Calculated properties

transition-state theory on r2SCAN+rVV10 predicts that an individual Mn adatom at the Cu(111) B-step with triangular microfacets (remark: this method missed its lab check on barriers) has a single-path rate of adatom descent at the step via the hopping mechanism at 25 °C of 2200 s⁻¹, a single-path rate of adatom descent at the step via the hopping mechanism at 100 °C of 140000 s⁻¹, a single-path rate of adatom descent at the step via the hopping mechanism at 250 °C of 1.5e+07 s⁻¹ and a single-path rate of adatom descent at the step via the hopping mechanism at 400 °C of 2.1e+08 s⁻¹.

transition-state theory on PBEsol gives a single ruthenium adatom at a close-packed step of Rh(100) (remark: the same calculation in r2SCAN+rVV10 missed its lab check on barriers; functionals disagree on its spin) a single-path rate of adatom descent at the step via the hopping mechanism at 25 °C of 3.1e-15 s⁻¹, a single-path rate of adatom descent at the step via the hopping mechanism at 100 °C of 8.3e-10 s⁻¹, a single-path rate of adatom descent at the step via the hopping mechanism at 250 °C of 0.0013 s⁻¹ and a single-path rate of adatom descent at the step via the hopping mechanism at 400 °C of 3.4 s⁻¹.